DFT results

Task: estimate the r2SCAN+rVV10 result for an isolated C adatom on a 1T-SnS2 monolayer (remark: the adatom is metastable, as it's lower once it enters or rearranges the surface; may depend on the cell and k-mesh).
Answer: nearest-neighbour distance to S at the preferred adsorption site 1.83 Å, perpendicular height over the clean surface's highest atom, in the most favorable site -0.62 Å, Bader charge at the most stable site -0.53 e and adatom local spin magnetic moment, magnitude, by Hirshfeld analysis at the energetically most favorable site 0.00 μ_B

Task: estimate the r2SCAN+rVV10 result for an isolated Ir adatom on a 1T-ZrS2 monolayer.
Answer: nearest-neighbour distance to S at the preferred adsorption site 2.28 Å, perpendicular height over the clean surface's highest atom, in the most favorable site 0.48 Å, Bader charge at the most stable site -0.07 e and adatom local spin magnetic moment, magnitude, by Hirshfeld analysis at the energetically most favorable site 0.58 μ_B

Q: What does r2SCAN+rVV10 give for a lone carbon adatom on monolayer WS2?
A: The shortest interatomic distance to S at the top of the lowest hopping barrier is 1.68 Å, the adatom z coordinate at the saddle point of the easiest hop, with the clean surface's topmost atom at z = 0 is 1.22 Å, the Bader partial charge at the lowest-barrier hop's transition state is -0.27 e and the Hirshfeld spin moment (absolute value) of the diffusing adatom at the top of the lowest hopping barrier is 0.07 μ_B.

Q: What does r2SCAN+rVV10 give for an isolated N adatom on a 1T-PtS2 monolayer (remark: the adatom is metastable, as it's lower once it enters or rearranges the surface)?
A: The nearest-neighbour distance to S at the preferred adsorption site is 1.58 Å, the perpendicular height over the clean surface's highest atom, in the most favorable site is 0.57 Å, the Bader charge at the most stable site is -1.03 e and the adatom local spin magnetic moment, magnitude, by Hirshfeld analysis at the energetically most favorable site is 0.52 μ_B.

Q: What does r2SCAN+rVV10 give for a single C adatom on monolayer 1T-HfS2?
A: The shortest interatomic distance to S at the top of the lowest hopping barrier is 1.74 Å, the adatom z coordinate at the saddle point of the easiest hop, with the clean surface's topmost atom at z = 0 is 1.68 Å, the Bader partial charge at the lowest-barrier hop's transition state is -0.18 e and the Hirshfeld spin moment (absolute value) of the diffusing adatom at the top of the lowest hopping barrier is 1.22 μ_B.